First-principles data

Calculations on an O atom (bonded to 3 In and 1 Zn; 3.17 Å from the defect) at interstitial H (charge +1; as a hydroxyl; nearest metals Ga at 2.5 Å, Ga at 2.6 Å, Ga at 2.7 Å, In at 2.8 Å and Zn at 2.8 Å) in InGaZnO4 quenched into the amorphous state at 270 K ps⁻¹ with HSE06 on r2SCAN geometries (remark: such values missed their lab check; a learned potential made the glass) yield a ¹⁷O quadrupolar coupling constant C_Q of -3.81 MHz.